DFT results

At the MGGAC level, a (100) slab of monoclinic Au1 Pd1 Sb2 Sn6 [C2, monoclinic] (11.6 Å thick film) shows a D(E) averaged from about 0.2 eV below to about 0.2 eV above EF of 0.365 states/eV per atom. At the r2SCAN level, a (10-10)-cut slab of Ga2 Mg6 Mn1 (film thickness ~14 Å, plane indexed on the ordered lattice, Sn replacing the outermost Ga atoms) shows a D(E) averaged from about 0.2 eV below to about 0.2 eV above EF of 0.508 states/eV per atom, a spin polarization around the Fermi energy of -30.29 % and a largest atomic spin magnetic moment of 3.824 μ_B. According to WC, a (101) slab of tetragonal Al1 B1 Nb4 [P4/mcc, tetragonal] (7.7 Å thick film) has a D(E) averaged from about 0.2 eV below to about 0.2 eV above EF of 0.796 states/eV per atom. At the PBEsol level, orthorhombic Cr2 N5 Ti3 [Immm, orthorhombic] shows a D(E) averaged from about 0.2 eV below to about 0.2 eV above EF of 0.343 states/eV per atom, a spin polarization around the Fermi energy of -23.84 % and a largest atomic spin magnetic moment of 1.854 μ_B. According to r2SCAN, the (010) surface of TaVWSi6 [Fmm2] (15.8 Å film) has a D(E) averaged from about 0.2 eV below to about 0.2 eV above EF of 0.421 states/eV per atom. At the PBEsol level, the (100) surface of Sc2RuZn4 [P4/nmm] (10.0 Å film) shows a D(E) averaged from about 0.2 eV below to about 0.2 eV above EF of 0.404 states/eV per atom. According to r2SCAN, a (010)-cut slab of Al3 Cu1 Ru2 (thickness ≈ 12 Å, indexed as {110} in the underlying cubic cell, Co substituted for the outermost Ru) has a D(E) averaged from about 0.2 eV below to about 0.2 eV above EF of 0.329 states/eV per atom, a spin polarization around the Fermi energy of 10.15 % and a largest atomic spin magnetic moment of 1.498 μ_B. At the HSE06 level, a (110) slab of tetragonal Al1 Ni1 Sc2 [P4/mmm, tetragonal] (4.5 Å thick film) shows a D(E) averaged from about 0.2 eV below to about 0.2 eV above EF of 0.934 states/eV per atom.